crystal	space group	case	method	remark	result
α-gallium(III) nitride	-	Ti(i), total magnetic moment 1 μB for q = +3 and 2 μB for q = +2	HISS	one vibration describes it poorly; from an extrapolated curve; such barriers missed their lab check, and real ones can be far lower	classical capture barrier from the configuration-coordinate curves (hole capture at charge +2) 1.93 eV
diamond cubic silicon	Fd-3m, cubic	v(Si), total magnetic moment 0 μB for q = +2 and 1 μB for q = +1	r²SCAN	one charge would lose its carrier to a band; may be wrong, to judge by measurements; such barriers missed their lab check, and real ones can be far lower	classical capture barrier from the configuration-coordinate curves (hole capture at charge +1) 0.18 eV; Marcus capture barrier (hole capture at charge +1) 0.13 eV
4H-silicon carbide	-	S(C), at the h site of C, total magnetic moment 0 μ_B for q = +2 and 1 μ_B for q = +1	r²SCAN	such barriers missed their lab check, and real ones can be far lower	classical capture barrier from the configuration-coordinate curves (hole capture at charge +1) 0.78 eV
beta-gallium(III) oxide	-	N(i), total magnetic moment 1 μB for q = 0 and 0 μB for q = -1, metastable configuration at q = -1	HISS	the host also self-traps holes; such barriers missed their lab check, and real ones can be far lower	classical capture barrier from the configuration-coordinate curves (hole capture at charge -1) 2.30 eV; Marcus capture barrier (hole capture at charge -1) 1.51 eV
IGZO (InGaZnO4)	P2/m, monoclinic	v(O)-Hf(In), ordered cations, In site: 6 O, ⟨d⟩ = 2.19 Å, O site: 1 Ga + 3 In, ⟨d⟩ = 2.15 Å, M = 0 μB (q = +3) and 1 μB (q = +2)	r²SCAN	one charge is never the lowest (negative U); the pair isn't bound at some charges; such barriers missed their lab check, and real ones can be far lower	classical capture barrier from the configuration-coordinate curves (hole capture at charge +2) 0.14 eV
monoclinic hafnia	-	Li(i), total magnetic moment 1 μB for q = 0 and 0 μB for q = -1	DD-r2SCAN	one charge is never the lowest (negative U); such barriers missed their lab check, and real ones can be far lower	classical capture barrier from the configuration-coordinate curves (electron capture at charge 0) 0.01 eV; Marcus capture barrier (electron capture at charge 0) 0.02 eV
cubic Y2O3	Ia-3	vacancy of O, net spin 0 μB at charge +2 and 1 μB at charge +1	HISS	such barriers missed their lab check, and real ones can be far lower	classical capture barrier from the configuration-coordinate curves (electron capture at charge +2) 0.74 eV; Marcus capture barrier (electron capture at charge +2) 0.68 eV
β-silicon nitride	-	Fe(i), total magnetic moment 2 μB for q = 0 and 3 μB for q = -1, metastable configuration at q = 0	r²SCAN	a lower electronic state was found; from an extrapolated curve; such barriers missed their lab check, and real ones can be far lower	classical capture barrier from the configuration-coordinate curves (hole capture at charge -1) 0.74 eV